Calculated properties

monoclinic IrRhBa₆ [C2/m, No. 12]
functional: r2SCAN+rVV10
exfoliation energy (E_exf): 34.7 meV Å⁻²
per-atom exfoliation energy: 241 meV atom⁻¹
density of states D(E_F) of the free-standing layer: 0.92 per eV per atom
monolayer WF: 2.45 eV
single-layer total magnetization: 0.57 μB per formula unit

rhombohedral C [R-3m, No. 166]
functional: r2SCAN+rVV10
exfoliation energy (E_exf): 20.1 meV Å⁻²
per-atom exfoliation energy: 52 meV atom⁻¹
exfoliation energy relative to a lower-energy bulk stacking: 22.4 meV Å⁻²
monolayer WF: 4.26 eV
layer height h from lowest to highest nucleus: 0 Å

Ba3SiN3 [Cmce]
functional: r2SCAN+rVV10
exfoliation energy (E_exf): 38.3 meV Å⁻²
per-atom exfoliation energy: 85 meV atom⁻¹
exfoliation energy relative to a lower-energy bulk stacking: 38.5 meV Å⁻²
density of states D(E_F) of the free-standing layer: 0.25 per eV per atom
monolayer WF: 2.82 eV

rhombohedral Ca₃SrBr₈ [R-3m, No. 166]
functional: r2SCAN+rVV10
exfoliation energy (E_exf): 9.9 meV Å⁻²
per-atom exfoliation energy: 53 meV atom⁻¹
ionisation energy I of the free-standing layer: 7.98 eV
monolayer electron affinity: 2.40 eV

rhombohedral Pb₂SeI₂ [R-3m, No. 166]
functional: r2SCAN+rVV10
exfoliation energy (E_exf): 12.9 meV Å⁻²
per-atom exfoliation energy: 44 meV atom⁻¹
ionisation energy I of the free-standing layer: 6.17 eV
monolayer electron affinity: 4.28 eV

monoclinic SnBa₆O₂ [C2/m, No. 12]
functional: r2SCAN+rVV10
exfoliation energy (E_exf): 30.2 meV Å⁻²
per-atom exfoliation energy: 143 meV atom⁻¹
exfoliation energy relative to a lower-energy bulk stacking: 35.9 meV Å⁻²
density of states D(E_F) of the free-standing layer: 0.30 per eV per atom
monolayer WF: 2.69 eV

monoclinic AuAsSe [P2₁/c, No. 14]
functional: r2SCAN+rVV10
exfoliation energy (E_exf): 25.3 meV Å⁻²
per-atom exfoliation energy: 147 meV atom⁻¹
ionisation energy I of the free-standing layer: 5.18 eV

monoclinic CrLiBr₄ [P2/m, No. 10]
functional: r2SCAN+U+rVV10
exfoliation energy (E_exf): 14.1 meV Å⁻²
per-atom exfoliation energy: 57 meV atom⁻¹
ionisation energy I of the free-standing layer: 6.85 eV
monolayer electron affinity: 5.43 eV

monoclinic Mo₂TiTe₆ [C2/m, No. 12]
functional: r2SCAN+rVV10
exfoliation energy (E_exf): 21.0 meV Å⁻²
per-atom exfoliation energy: 80 meV atom⁻¹
density of states D(E_F) of the free-standing layer: 0.36 per eV per atom
monolayer WF: 4.87 eV
layer height h from lowest to highest nucleus: 3.97 Å

hexagonal WSe₂ [P6₃mc, No. 186]
functional: r2SCAN+rVV10
exfoliation energy (E_exf): 21.5 meV Å⁻²
per-atom exfoliation energy: 68 meV atom⁻¹
exfoliation energy relative to a lower-energy bulk stacking: 22.8 meV Å⁻²
ionisation energy I of the free-standing layer: 5.35 eV

monoclinic NiNbS₂ [P2₁/c, No. 14]
functional: r2SCAN+rVV10
exfoliation energy (E_exf): 24.1 meV Å⁻²
per-atom exfoliation energy: 68 meV atom⁻¹
monolayer WF: 5.23 eV
layer height h from lowest to highest nucleus: 3.89 Å
bulk layer spacing d: 6.16 Å

monoclinic UIn₂I₄Cl₂ [C2/m, No. 12]
functional: r2SCAN+rVV10
exfoliation energy (E_exf): 14.0 meV Å⁻²
per-atom exfoliation energy: 84 meV atom⁻¹
ionisation energy I of the free-standing layer: 5.73 eV

Co2TaSe3 [P21/m]
functional: r2SCAN+rVV10
exfoliation energy (E_exf): 22.5 meV Å⁻²
per-atom exfoliation energy: 71 meV atom⁻¹
ionisation energy I of the free-standing layer: 4.59 eV
monolayer electron affinity: 4.48 eV

tetragonal HoTbO₂Br₂ [P4mm, No. 99]
functional: r2SCAN+rVV10
remark: 4f levels left out
exfoliation energy (E_exf): 18.4 meV Å⁻²
per-atom exfoliation energy: 45 meV atom⁻¹
work function difference ΔΦ between the two faces of the monolayer: 0.16 eV
layer height h from lowest to highest nucleus: 5.56 Å
layer strain upon isolation from the bulk: -0.4 %

monoclinic CrSbS₃ [P2₁/m, No. 11]
functional: r2SCAN+rVV10
exfoliation energy (E_exf): 17.6 meV Å⁻²
per-atom exfoliation energy: 42 meV atom⁻¹
exfoliation energy relative to a lower-energy bulk stacking: 18.2 meV Å⁻²

CaNb2F12 [C2]
functional: r2SCAN+rVV10
exfoliation energy (E_exf): 13.4 meV Å⁻²
per-atom exfoliation energy: 20 meV atom⁻¹
exfoliation energy relative to a lower-energy bulk stacking: 13.9 meV Å⁻²
ionisation energy I of the free-standing layer: 10.92 eV

Mn2TeS6 [C2/m]
functional: r2SCAN+rVV10
exfoliation energy (E_exf): 17.8 meV Å⁻²
per-atom exfoliation energy: 64 meV atom⁻¹
exfoliation energy relative to a lower-energy bulk stacking: 18.8 meV Å⁻²

TaVTe4 [P2/m]
functional: r2SCAN+rVV10
exfoliation energy (E_exf): 20.9 meV Å⁻²
per-atom exfoliation energy: 82 meV atom⁻¹
exfoliation energy relative to a lower-energy bulk stacking: 21.5 meV Å⁻²
monolayer WF: 4.85 eV
layer height h from lowest to highest nucleus: 3.55 Å

FePd2Te6 [C2/m]
functional: r2SCAN+rVV10
exfoliation energy (E_exf): 35.4 meV Å⁻²
per-atom exfoliation energy: 163 meV atom⁻¹
density of states D(E_F) of the free-standing layer: 0.20 per eV per atom
monolayer band overlap: 0.37 eV
monolayer WF: 4.75 eV

monoclinic GdBr₂Cl [C2/m, No. 12]
functional: r2SCAN+rVV10
exfoliation energy (E_exf): 9.2 meV Å⁻²
per-atom exfoliation energy: 50 meV atom⁻¹
exfoliation energy relative to a lower-energy bulk stacking: 9.5 meV Å⁻²
ionisation energy I of the free-standing layer: 7.98 eV
monolayer electron affinity: 4.22 eV

AgMgBr4 [P-1]
functional: r2SCAN+rVV10
exfoliation energy (E_exf): 12.4 meV Å⁻²
per-atom exfoliation energy: 54 meV atom⁻¹
ionisation energy I of the free-standing layer: 6.84 eV
monolayer electron affinity: 6.43 eV

hexagonal MoS₂ [P-6m2, No. 187]
functional: r2SCAN+rVV10
exfoliation energy (E_exf): 14.3 meV Å⁻²
per-atom exfoliation energy: 41 meV atom⁻¹
exfoliation energy relative to a lower-energy bulk stacking: 22.6 meV Å⁻²
ionisation energy I of the free-standing layer: 6.17 eV

tetragonal MoCu₂Se₄ [P-42m, No. 111]
functional: r2SCAN+rVV10
exfoliation energy (E_exf): 19.2 meV Å⁻²
per-atom exfoliation energy: 83 meV atom⁻¹
exfoliation energy relative to a lower-energy bulk stacking: 21.0 meV Å⁻²
ionisation energy I of the free-standing layer: 5.44 eV

rhombohedral Ge₂Te₃ [R-3m, No. 166]
functional: r2SCAN+rVV10
exfoliation energy (E_exf): 22.3 meV Å⁻²
per-atom exfoliation energy: 61 meV atom⁻¹
exfoliation energy relative to a lower-energy bulk stacking: 24.4 meV Å⁻²
density of states D(E_F) of the free-standing layer: 0.48 per eV per atom
monolayer WF: 4.97 eV